Computed values

the reaction Al(acac)(CH3)2* → Al(acac)(CH3)* + CH3* on Al/Co-terminated CoAl(110), acac: acetylacetonate; harmonic transition-state theory on r2SCAN+rVV10//rev-vdW-DF2 (remark: the same calculation in rev-vdW-DF2 missed its lab check on barriers; the program warned about an electronic state; the slab's lower magnetic state isn't used); log10 of the forward rate constant in s⁻¹ (200 °C) 9.7; log10 of the forward rate constant in s⁻¹ (300 °C) 10.4; log10 of the forward rate constant in s⁻¹ (400 °C) 10.9; log10 of the backward rate constant in s⁻¹ (300 °C, per site at unit coverages) 6.1; log10 of the reaction probability per collision from the gas (300 °C) 0.0
beta-trisilicon tetranitride, substitutional chromium impurity at the silicon site (Cr_Si), in its lowest form at each charge; r2SCAN (remark: not checked against measurements); relaxation volume (charge 0) 4.8 Å³
rock salt magnesium monoxide, substitutional vanadium impurity at the magnesium site, neutral, 3 unpaired electrons, 1e20 defects/cm³; r2SCAN + T-matrix and Boltzmann transport (remark: this method missed its lab check; leaves out scattering by the defect's spin or reorientation); mean phonon-defect scattering rate (2 THz) 0.19 ns⁻¹; mean phonon-defect scattering rate (3 THz) 0.87 ns⁻¹; mean phonon-defect scattering rate (4 THz) 2.6 ns⁻¹; mean phonon-defect scattering rate (6 THz) 14 ns⁻¹; mean phonon-defect scattering rate (8 THz) 43 ns⁻¹; mean phonon-defect scattering rate (12 THz) 48 ns⁻¹
InGaZnO₄ in the amorphous state, In atom (bonded to 6 O; to 5 O without the defect; 3.95 Å from the defect) at interstitial H (charge -1; as H on metal; nearest metals Ga at 1.6 Å, In at 2.1 Å, In at 2.7 Å, Zn at 3.3 Å and In at 3.4 Å); HSE06 on r2SCAN geometries (remark: such values missed their lab check, which had only other elements; a learned potential made the glass; usually not the lowest form at this charge); quadrupole coupling C_Q of ¹¹⁵In -301 MHz
a-InGaZnO (In:Ga:Zn = 1:3:2), O atom (bonded to 2 In and 2 Ga; 3.36 Å from the defect) at an O vacancy holding one H (charge -1; as H on metal; the missing O was bonded to 2 In, 1 Ga and 1 Zn; nearest metals In at 2.0 Å, In at 2.2 Å, Ga at 2.2 Å, Zn at 2.3 Å and Ga at 3.5 Å); r2SCAN (remark: such values missed their lab check; a learned potential made the glass; metals trap two of the electrons, and in HSE06 such forms are almost never as stable as charge +1); quadrupole coupling C_Q of ¹⁷O 2.76 MHz; field-gradient asymmetry η 0.15
amorphous ternary oxide containing indium and zinc in a mole ratio of 1 to 3, Zn atom (bonded to 4 O; 3.95 Å from the defect) at an O vacancy (charge 0; the missing O was bonded to 1 In and 3 Zn; nearest metals Zn at 1.7 Å, Zn at 1.9 Å, In at 2.2 Å, Zn at 2.4 Å and Zn at 3.1 Å); r2SCAN (remark: such values missed their lab check; a learned potential made the glass; it may ionize in a larger cell); quadrupole coupling C_Q of ⁶⁷Zn 20.0 MHz; field-gradient asymmetry η 0.88
symmetric tilt grain boundary in hcp Os with tilt axis [11̄00] and grain boundary plane (112̄1); LAK + Landauer transport (remark: the same calculation in r2SCAN missed its lab check); specific resistance 0.587 fΩ m²; mean electron reflection probability 41.7 %; Landauer conductance per area 0.7116 ×10¹⁵ S/m²
the gas-phase dissociative ionization e⁻ + MoCl2(OMe) → MoCl(OMe)⁺ + Cl + 2 e⁻; CCSD(T)//ωB97X-D3(BJ) (remark: not checked against measurements); thermochemical threshold energy at 0 K 11.55 eV